We ran r2SCAN on an ordered alloy with Si on 1 of 8 N sites in TiN (space group Fm-3m) (neutral Ti8N7Si cell of symmetry Fm-3m, in tension along [100], other stresses relaxed) and found that its transverse strain (along [010], at 1% tensile strain) is -0.2 %, its transverse strain (along [010], at 2.5% tensile strain) is -0.4 %, its transverse strain (along [010], at 5% tensile strain) is -0.8 %, its transverse strain (along [010], at 7.5% tensile strain) is -1.2 %, its transverse strain (along [010], at 10% tensile strain) is -1.5 % and its transverse strain (along [010], at 12.5% tensile strain) is -1.9 %. We ran HSE06 ΔSCF on r2SCAN+rVV10 geometries on a surface O atom (bonded to Al, and to Hf of the adsorbate; level with the adsorbate-free surface's top heavy atom) beside reacted Hf(NEt2)4 (turned into C16H41HfN4 (with H from the slab, on O)) on amorphous Al2O3 surface at a coverage of 7.2 OH per nm² (coverage 0.45 per nm²) (remark: its lab check passed, but had no case like this; one small patch, and a learned potential made the glass; the surface is metastable, as it has a lower form; other products may be lower) and found that its core-level O 1s binding energy (from the vacuum level of the adsorbate-free surface, calibrated to one measured line) is 534.53 eV and its core-level O 1s binding-energy shift (relative to the substrate's own line) is -1.46 eV. We ran optB88-vdW//rev-vdW-DF2 on the reaction Al(C2H5)F* → Al(C2H5)* + F* on Al-terminated NiAl(100) (remark: this method puts whole depositions too far uphill) and found that its reaction energy (each species adsorbed separately) is -0.40 eV. We ran HSE06 on r2SCAN geometries on an O atom (bonded to 3 Ga; 3.86 Å from the defect) at an O vacancy holding two H (charge 0; as two H on metals; the missing O was bonded to 3 Ga; nearest metals Ga at 1.7 Å, Ga at 2.1 Å, Ga at 2.9 Å, Ga at 3.2 Å and Ga at 3.5 Å) in glassy Ga2O3 (remark: such values missed their lab check; a learned potential made the glass) and found that its quadrupole coupling C_Q of ¹⁷O is 5.23 MHz. When Ti-site Mn in antiferrodistortive TiSrO3 (charge -2, spin 5/2, about Ci symmetry, nucleus: Ti with 6 O at 1.81 to 2.03 Å, 3.88 Å from the atom with the most spin, mean of 4 alike) is calculated with PBEsol on HSE06 geometries (remark: not checked against measurements; some of the distortion may be the host's own), the quadrupole coupling eQVzz/h of ⁴⁷Ti is -23.1 MHz. When the transition state of the gas-phase ligand exchange IrCl(CO)3 + SiH2I2 → IrI(CO)3 + SiH2ClI (singlet path) is calculated with ωB97X-D3(BJ), the magnitude of the imaginary frequency is 100 cm-1 and the total Hirshfeld charge on the first reactant's atoms is 0.04 e. When an O atom (in C5H5O3Ru; bonded to O and C; one of 2 alike) of the adsorbed product of the step O-Ru(C5H5)* + O3 → O-Ru(C5H5O3)* (earlier: RuCp2 binds at O-H and loses Cp as CpH) on OH-terminated α-cristobalite SiO2(101) bearing 4.9 single Si–OH groups per square nanometer (coverage 0.61 per nm²) is calculated with PBEsol ΔSCF on r2SCAN+rVV10 geometries (remark: not checked against measurements; the product may have lower forms), the core-level O 1s binding-energy shift (relative to O bonded to O in gaseous O3) is -2.65 eV. When a lone Ta ad-atom directly on InP(110), with no layer in between is calculated with PBEsol (remark: the same calculation in r2SCAN+rVV10 missed its lab check on metal adatoms; the adatom is only metastable, as it can enter the surface; the adatom is metastable, as it's lower once it enters or rearranges the surface; it lies within the top layers, so is no ordinary adatom), the adsorption energy from the free atom (negative if bound) is -6.336 eV. When the reaction Ru(CH2CHCHCH2)(PhEt)* → Ru(CH2CHCHCH2)* + PhEt* on Ru(10-15) precovered with 11.8 H per nm² (1.69 nm² cell, PhEt: ethylbenzene) is calculated with harmonic transition-state theory on r2SCAN+rVV10//rev-vdW-DF2 (remark: the same calculation in rev-vdW-DF2 missed its lab check on clean surfaces' barriers; may be too fast, as any rise to the separated fragments isn't counted), the log10 of the reaction probability per collision from the gas (300 °C, if the layer doesn't block it) is 0.0. When Al-site Cu at the commensurate NiAl(110)/3C-SiC(111) heterointerface, Si-terminated on the SiC side (one solute atom per 1.16 nm², matched at 10:14 surface cells, rotated by 10.9°, SiC strained by 1.4% and -0.6%) is calculated with RPBE (remark: the same calculation in r2SCAN missed its lab check; an idealized interface, with no sites tried inside the SiC; includes a transfer of charge that parted faces wouldn't have), the Rice-Wang change in the work of separation per solute atom (negative if embrittling) (solute on the SiC fracture surface) is 1.38 eV. We ran ωB97M-V//r2SCAN+rVV10 on EtOH adsorbed on hydroxylated monoclinic ZrO2(-111), with 2.3 terminal OH, 2.3 bridging OH and 2.3 H2O per nm² (coverage 0.75 per nm², intact) (remark: not checked against measurements) and found that its adsorption energy (negative if bound) is -1.24 eV. When a single zinc atom on the (0001) face of zirconium is calculated with transition-state theory on PBEsol (remark: the same calculation in r2SCAN+rVV10 missed its lab check on barriers; only a scale, as the barrier is under 3 kT), the rate per path of hopping in the easiest direction (250 °C) is 1.8e+11 s⁻¹ and the rate per path of hopping in the easiest direction (400 °C) is 3.2e+11 s⁻¹. We ran LDA on r2SCAN+rVV10 geometries on substitutional Al on the Zr site with a paired O vacancy at the 180° domain boundary on the (010) plane in polar Pca2₁ ZrO2 (with the tetragonal pattern kept and the polar layers in register, charge +1, defect at (0, 0, 0) and (-0.25, -0.25, 0.25) of the non-polar parent's cell, 3-fold O site, one defect per 54 Å² of wall, wall moving with oxygen staying in its cation tetrahedron) (remark: not checked against measurements; the wall slides freely from some places; uncorrected for its images' field, which can attract the wall; may be far too low, as this method favours a form midway through the step) and found that its barrier for the wall to step through the defect (easier direction) is 0.013 eV and its barrier for the wall to step through the defect (harder direction) is 0.471 eV. We ran RPBE//rev-vdW-DF2 on NH2NH(ad) on a Mo(110) slab preloaded with 2.3 C5H4Et groups per nm² (1.75 nm² cell) (remark: the same calculation in rev-vdW-DF2 missed its lab check on clean surfaces; the clean surface's cell may differ in width) and found that its change in adsorption energy from the clean surface (positive if weaker) is 1.23 eV. We ran RPBE on diffusion of the pair of substitutional Mg and a vacancy on Ru sites along the Σ3 (111)[1-10] symmetric tilt grain boundary in CsCl-type RuAl (remark: not checked against measurements) and found that its segregation energy from the same defect in bulk RuAl (negative if bound) is -1.17 eV. We ran r2SCAN+rVV10 on the reaction Si-Si + H2S → Si-SH + H-Si of one molecule with one Si-Si bond in hydrogenated amorphous silicon carbide (SiC:H) with 42% H (modelled as Si40C44H60) (at one 2.31 Å bond picked as typical, with the attacked Si bonded to 1 H, 2 C and 1 Si, and the leaving Si to 2 C and 2 Si at angles of 103°, 113° and 114° to the bond) (remark: barely checked against measurements; the glass is a bond-switching model; other bonds change too; probably about 0.2 eV too low, to judge by coupled cluster on molecules) and found that its transition-state energy (relative to the free gas and the empty glass) is 2.48 eV and its activation barrier (from the molecule's lowest state beside the bond) is 2.19 eV. We ran LDA on r2SCAN+rVV10 geometries on a shorted capacitor of polar (Pca21) Hf0.5Zr0.5O2 (111) between Rh(111) electrodes (6 cation planes thick, ordered alloy, fcc Rh strained to fit the film, abrupt single-domain model, polarization counted from cubic fluorite, with 1/2 O added and 1/2 H added for each outermost cation at its top interface, polarized away from the top interface) (remark: not checked against measurements; includes any change in the interface's reconstruction) and found that its energy change from the stoichiometric interface (relative to O2 and H2 at 0 K, uncorrected) is -2.82 eV per OH added. When initially bare rutile GeO2(110), after adsorbing 5.6 HCl per nm² (1.07 nm² cell) is calculated with HSE06//r2SCAN+rVV10 (remark: sensitive to the slab's thickness), the shift of the vacuum level from the unmodified surface (against the potential deep in the slab) is 0.04 eV. We ran r2SCAN on single-layer SnS-type PbGeS2 with upper Ge/S and lower Pb/S atoms (relaxed from a polar start) (remark: not checked against measurements) and found that its lattice constant along the armchair axis is 4.439 Å, its lattice constant along the zigzag axis is 3.890 Å, its thickness between its outer atomic planes is 2.75 Å, its polar displacement of the metals along the armchair axis is 0.470 Å, its in-plane 2D polarization is 356 pC/m and its electrostatic potential step (vacuum above minus below) is -1.359 V. When the reaction La-O + H2S → La-SH + H-O of one molecule with one La-O bond in La2Si2O7 with an amorphous structure (at one 2.41 Å bond picked for a low transition state, with the attacked La bonded to 7 O, and the leaving O to 1 Si and 2 La at angles of 97° and 121° to the bond, with the molecule beside it, before it reacts) is calculated with r2SCAN+rVV10 (remark: a learned potential made the glass; other bonds change too), the distance from the attacked La to the leaving O is 2.43 Å, the distance from the attacked La to the molecule's S is 3.71 Å, the distance from the molecule's S to the transferred H is 1.35 Å and the distance from the leaving O to the transferred H is 2.34 Å. When the reaction GaEt3 → GaEt2* + Et* (dissociative adsorption) on bare monoclinic HfO2(-111) (1.31 nm² cell) is calculated with ωB97M-V//r2SCAN+rVV10 (remark: not checked against measurements), the adsorption energy before reaction (negative if bound) is -1.95 eV, the reaction energy (from the separated reactants to the product) is -1.48 eV and the reaction energy (from the separated reactants to the product, at the best site found) is -1.75 eV. We ran r2SCAN on interstitial F in ZrSi2 (space group Cmcm) (most stable site, F next to 1 Si and 1 Zr) and found that its shortest F-Si distance is 1.71 Å, its shortest F-Zr distance is 2.18 Å and its distance of F from the nearest ideal Si site is 1.14 Å. We ran ωB97X-D3(BJ) on gaseous Cr(CO)4(OH2)⁻ (doublet, anion of: aquatetracarbonylchromium) and found that its zero-point energy is 1.558 eV. We ran r2SCAN on Si-site Ga neighboring an interstitial O atom in 4H-SiC (space group P63mc) (4H polytype, charge 0, Cs symmetry, local vibrational mode: the highest of 2, mainly a stretch of C-O) and found that its share of the mode's kinetic energy (on a C 1.36 Å from the defect's O) is 0.53, its share of the mode's kinetic energy (on the defect's O) is 0.45 and its angle of the motion from the c axis (for the defect's O) is 32 degrees. We ran DD-r2SCAN on substitutional Zn neighboring an interstitial C atom in c-Si (net spin 0 μB at charge 0 and 1 μB at charge -1, in a metastable form at charge 0) (remark: the same atoms are lower as another defect; such values missed their lab check) and found that its relaxation energy (charge 0, from the geometry of charge -1) is 0.06 eV, its Huang Rhys factor (charge 0, from the geometry of charge -1) is 2.1, its effective phonon energy (charge 0, along the 0/-1 configuration coordinate) is 30 meV, its relaxation energy (charge -1, from the geometry of charge 0) is 0.06 eV, its Huang Rhys factor (charge -1, from the geometry of charge 0) is 2.2 and its effective phonon energy (charge -1, along the 0/-1 configuration coordinate) is 29 meV. We ran rev-vdW-DF2 on MoH2Cp2 adsorbed on Si-terminated tetragonal MoSi2(112) precovered with 4.8 I per nm² (1.65 nm² cell) (remark: this method missed its lab check on clean surfaces; the surface itself rearranges; the layer rearranges into a higher form than its reference, and a lower one may exist; an adsorbed state may be short-lived) and found that its change in adsorption energy from the clean surface (positive if weaker) is 0.49 eV. We ran r2SCAN molecular dynamics on a recoiling Sb atom in Sb2Te3 (tetradymite structure, bonded to 6 Te, 140-atom cell at 0 K, at r2SCAN+rVV10's lattice, kicked along [-0.07 1 -0.93 -0.04], 44° from pointing at a bonded neighbour, on a line that passes 2.0 Å from the Sb atom 3.8 Å ahead, one trajectory after a recoil of 9.95 eV) (remark: may depend on what counts as a vacant site) and found that its number of vacant Sb sites left is 1 and its number of vacant Te sites left is 0.00. When Zn-site Gd in cubic ZnSe (with chemical potentials relative to the elements of 0 eV for Gd and 0 eV for Zn) is calculated with r2SCAN with HSE06 band edges (remark: the guest's 4f shell is frozen; not checked against measurements), the formation energy with Fermi level at valence band top (charge +1) is -2.98 eV and the formation energy with Fermi level in mid gap is -1.77 eV. When a Zn atom (bonded to 4 O; 3.98 Å from the defect) at an O vacancy (charge 0; the missing O was bonded to 1 Ga and 3 Zn; nearest metals Ga at 1.4 Å, Zn at 1.7 Å, Zn at 1.8 Å, Zn at 2.5 Å and Zn at 3.5 Å) in amorphous In-Ga-Zn oxide (In:Ga:Zn = 1:3:6) is calculated with HSE06 on r2SCAN geometries (remark: such values missed their lab check; a learned potential made the glass), the quadrupole coupling C_Q of ⁶⁷Zn is 13.7 MHz. When an O atom (bonded to 1 In, 2 Ga and 1 Zn at 2.00 to 2.19 Å) in amorphous In-Ga-Zn oxide (In:Ga:Zn = 1:2:1) (defect-free, quenched sample 5) is calculated with HSE06 on r2SCAN geometries (remark: such values missed their lab check; a learned potential made the glass), the quadrupole coupling C_Q of ¹⁷O is -1.75 MHz. We ran r2SCAN on Cl_O in amorphous Ga-Zn oxide (Ga:Zn = 1:2) (at an O site originally bonded to Ga at 1.85 Å, Zn at 2.01 Å, Zn at 2.01 Å, Zn at 2.10 Å, Fermi level at the conduction band minimum, against ½Cl2 and ½O2) (remark: a learned potential made the glass; not checked against measurements; one site in one model; may include the glass's own relaxation; the ion has left its site, so it's more like an interstitial near a neutral vacancy) and found that its formation energy (charge -1) is 2.13 eV. We ran r2SCAN on r2SCAN+rVV10 geometries on a surface Cu atom (bonded to H and 8 Cu; level with the adsorbate-free surface's top heavy atom; one of 3 alike) beside reacted HCl (split into Cl (on Cu) and H (on Cu)) on clean (100) surface of copper (coverage 0.99 per nm²) (remark: other products may be lower) and found that its Bader charge of Cu (ground state) is 0.06 e and its Bader charge of Cu (with the core hole, counting its charge) is 0.52 e.